| Formula | Method | Log10 of the hole capture coefficient [cm³/s] | Radiative electron capture coefficient [10⁻¹³ cm³/s] |
|---|---|---|---|
| Mg dopant in GaN | VASP (PBE+U) | -4.39 | 1.06 |